Computed values

| Formula | Symmetry | Case | Theory | Remark | Result |
|---|---|---|---|---|---|
| rhombohedral InSbO3 | R3m | - | PET-OMat-S (machine-learned potential) | - | elastic stiffness c44 13.17 GPa; isotropic Poisson ratio (VRH) 0.360; isotropic aggregate V_P 4.138 km s⁻¹; S-wave velocity of the polycrystalline material 1.934 km s⁻¹; θ_D^el 254.7 K |
| tetragonal Ni5PTe2 | I4/mmm | same cell size and shape as Ni5AsTe2 | r²SCAN+rVV10 | - | lowest ω_opt(Γ) (< 0 if imaginary) 82.43 cm⁻¹ |
| cubic Sc2CdGa | Fm-3m | - | HSE06 | - | lowest ω_opt(Γ) (< 0 if imaginary) 135.8 cm⁻¹ |
| TiIrPtFe | Pmmm | - | r2SCAN | doubtful | density of electronic states g(E) within roughly 0.2 eV on either side of the Fermi level 0.498 states/eV per atom; Fermi-surface average of v_F 4.233 10⁵ m/s; DOS spin polarization near E_F -70.31 %; highest spin moment of any atom 3.005 μ_B |
| orthorhombic Sc3InAlN5 | Imm2 | - | HSE06 | without LO-TO splitting | highest phonon wavenumber at q = 0 (without LO–TO splitting) 710 cm⁻¹ |
| monoclinic Rb2InSbTe4 | P2/m | same cell size and shape as Rb2YSbTe4 | r2SCAN | - | nearest-neighbor distance averaged over all atoms 3.221 Å; mean bond length between the In site and its 6 nearest neighbours 3.055 Å |
| CsAuCdTe2 | Cmme | - | PBEsol | - | bulk modulus K 17 GPa |
| rhombohedral Ba3Mg3Sb2AsH3 | R3 | - | LAK | - | electron effective mass 0.43 m0 |
| tetragonal La2Sc2Sn2N | I4/mmm | - | PBEsol | - | lowest ω_opt(Γ) (< 0 if imaginary) 74.81 cm⁻¹ |
| IrAsTe | Pmn21 | - | rSCAN | - | mean atomic volume 20.7 Å³ per atom |
| tetragonal AgAlSiS4 | I-4 | (001)-plane biaxial strain: +1%, cell clamped out of plane | r²SCAN+D4 | - | static k value 7.4 |
| monoclinic ScGa2AlN4 | P2/m | - | PBEsol | doubtful | orientationally averaged effective hole mass (harmonic average) 0.590 m0 |
| monoclinic MgMoO4 | P2_1/c | - | PET-OMat-S (machine-learned potential) | doubtful; without LO-TO splitting | highest phonon wavenumber at q = 0 (without LO–TO splitting) 946 cm⁻¹ |
| LiSr2AgO4 | P4/mmm | - | r²SCAN+rVV10 | - | electron effective mass 1.01 m0 |
| orthorhombic FeCoPt2Ni4 | C222 | - | PET-OMat-S (machine-learned potential) | - | formation energy from the elements -0.12 eV/atom |
| monoclinic In2Ga2S5Se | C2 | - | r2SCAN | - | calculated lowest direct band-gap energy E_dir 0.614 eV |